Calculated properties

MnAl2Te4 (#42) was studied in PBEsol, where its total magnetic moment per atom equals 0.00 μ_B/atom. rock salt TmN was studied in PBE, where its total magnetic moment per atom equals 0.95 μ_B/atom. Ni (#139) (at 2 GPa) was studied in WC, where its total magnetic moment per atom equals 0.58 μ_B/atom. As measured, Ni (Fm-3m) at ambient pressure has a saturation moment per atom of 0.6 μB (bulk). Within r²SCAN, Sr2Mn2ZnPb3 (#107) is found to have a total magnetic moment per atom of 0.86 μ_B/atom. Fe2Co4InSi (#166) was studied in PBEsol, where its total magnetic moment per atom equals 1.34 μ_B/atom. calcite-type FeBO3 was studied in PBEsol (remark: not the ground state), where its total magnetic moment per atom equals 0.92 μ_B/atom. MnVO4 (#14) (biaxially strained by +0.8% in the (010) plane) was studied in PBE, where its total magnetic moment per atom equals 0.67 μ_B/atom. RhCo3 (#166) was studied in LAK, where its total magnetic moment per atom equals 1.62 μ_B/atom. Within r²SCAN, ordered Na0.5Li0.5Fe2O3 (#164) is found to have a total magnetic moment per atom of 1.50 μ_B/atom. Within PBE, MnZn3 (#187) (remark: not the ground state) is found to have a total magnetic moment per atom of 0.59 μ_B/atom. Within PBE, Co2PtNi2 (#166) (+1.6% equibiaxial strain in (0001), other strain components zero) is found to have a total magnetic moment per atom of 1.04 μ_B/atom. Within PBEsol, FePtPdNi (Pmmm) is found to have a total magnetic moment per atom of 1.17 μ_B/atom.